Computed values

formula; symmetry; system; functional; remark; result
interstitial H near the Si(110)/SiO2 interface; -; depth 0.3 Å in Si (interface 1), bonded to 1 Si in charge state +1 and to 1 Si in charge state -1; r2SCAN; "one site in one model; its rebonding leaves an atom further out short of a bond; the same calculation in HSE06 missed its lab check"; effective correlation energy U (charge 0) -0.64 eV
solid CdF2; Fm-3m; etch reaction CdF2(s) + 2 H2(g) → CdH2(g) + 2 HF(g); HSE06-D3(BJ)//r2SCAN+rVV10; only r2SCAN+rVV10 has a lab check's verdict; overall reaction energy per atom removed 3.09 eV
WC; P-6m2, No. 187; structure type WC, equal biaxial tensile strain parallel to (10-10), stress-free along the normal; r2SCAN; -; "strain normal to the plane (at 0.8% biaxial strain) -0.4 %; strain normal to the plane (at 2% biaxial strain) -1.1 %; strain normal to the plane (at 4% biaxial strain) -2.0 %; strain normal to the plane (at 6% biaxial strain) -2.9 %; strain normal to the plane (at 8% biaxial strain) -3.8 %; strain normal to the plane (at 10% biaxial strain) -4.5 %"
amorphous oxide with a metal composition of In:Ga:Zn = 10:1:1; -; "In atom (neighbours O at 2.12, 2.13, 2.19, 2.28 and 2.35 Å; H at 1.90 Å; nearest metal In at 3.30 Å; 1.9 Å from the defect) at an O vacancy with one H 2.1 Å away (charge -1; as H on metal; the missing O was bonded to 3 In and 1 Zn; the metals nearest to the vacant site are In at 1.6 Å, In at 1.8 Å, Zn at 2.4 Å, In at 2.8 Å and In at 3.5 Å)"; HSE06 ΔSCF on r2SCAN geometries; "not checked against measurements; a learned potential made the glass; it may ionize in a larger cell; metals trap two of the electrons, and in HSE06 such forms are almost never as stable as charge +1; without the cell's charged background, about 0.2 eV higher per unit of positive charge"; core-level In 3d binding-energy shift (relative to its element's mean in the defect-free film) -0.40 eV
amorphous Ga-Zn oxide (Ga:Zn = 5:1); -; "Ga atom (bonded to 4 O; 2.41 Å from the defect) at interstitial H (charge +1; as a hydroxyl; nearest metals Ga at 2.4 Å, Ga at 2.5 Å, Ga at 2.9 Å, Ga at 3.1 Å and Zn at 3.3 Å)"; r2SCAN; "such values missed their lab check; a learned potential made the glass"; "quadrupole coupling C_Q of ⁷¹Ga -20.8 MHz; field-gradient asymmetry η 0.79"
interstitial O diffusion along the Σ5 (210)[001] symmetric tilt boundary of CsCl-type RuAl; -; -; r2SCAN; not checked against measurements; segregation energy from the same defect in bulk RuAl (negative if bound) -0.73 eV
zinc-blende InP; -; Mg–N complex (Mg_In–N_P), charge -1, atom: N with 1 Mg at 2.10 Å and 3 In at 2.23 Å, part of the defect; HSE06 ΔSCF on r2SCAN geometries; "such values missed their lab check; one k-point can split like atoms by about 0.3 eV"; core-level N 1s binding-energy shift (relative to N on P's site at charge 0) -0.58 eV
the reaction Rh(acac)(cod)* → Rh(cod)* + acac* on Rh(100); -; acac: acetylacetonate, cod: 1,5-cyclooctadiene; RPBE//rev-vdW-DF2; the top lies below the separated reactants or products; "activation barrier from the adsorbed reactant -0.03 eV; energy of the transition state relative to the gas-phase reactant -0.01 eV"
pristine Mo(110); -; "C atom (in CH3Zn; bonded to 3 H and Zn) of reacted ZnMe2 (split into CH3Zn (on Mo) and CH3 (on Mo)), adsorbed at an areal density of 0.89/nm²"; r2SCAN on r2SCAN+rVV10 geometries; other products may be lower; Bader charge of C (ground state) -0.40 e
reaction H2O* → OH* + H* on Si-terminated IrSi(011) (axes b < a < c) precovered with 15.3 Si per nm²; -; slab area 1.57 × 10⁻¹⁴ cm² per cell; rev-vdW-DF2; "not checked against measurements; the surface itself rearranges; the layer is metastable"; reaction energy (each species adsorbed separately) -1.80 eV
gaseous GaCl2(iPr-amd); -; name: dichloro(N,N'-diisopropylacetamidinato)gallium; binary-encounter-Bethe (BEB) theory on Hartree-Fock orbitals with an ωB97M-V threshold; this method missed its lab check; peak total electron-impact ionization cross section 31.6 Å²
cubic Y2O3; -; Hf–vacancy complex (Hf_Y–Vac_Y), charge -2, on the Y site with 6 O at 2.28 Å and the Y site with 6 O at 2.25 to 2.33 Å, atom: O with 3 Y at 2.13 to 2.24 Å, 2.6 Å from the defect; PBEsol ΔSCF on r2SCAN geometries; such values missed their lab check; core-level O 1s binding-energy shift (relative to the perfect crystal) -1.23 eV